We ran SCAN on Bi₂I₄O₁₃ in P2₁2₁2₁, No. 19 and found that its calculated direct gap Eg^dir is 3.44 eV.
When Pb₂VO₂(SeO₃)₂Cl in P2₁, No. 4 is calculated with r2SCAN, corrected for spin-orbit coupling, the calculated direct gap Eg^dir is 1.71 eV.
When orpiment (As₂S₃) in P2₁/c, No. 14 (on the r2SCAN+rVV10 structure) is calculated with G0W0@HSE06, the calculated direct gap Eg^dir is 3.43 eV. In experiments on As2S3 (phase not stated), the smallest direct gap is 2.9 eV (single crystal, 10 K, strong direct-transition edge, optical absorption).
When rocksalt LiBr in Fm3̄m, No. 225 is calculated with SCAN, the calculated direct gap Eg^dir is 5.89 eV. In the lab, it shows a band gap of 7.9 eV.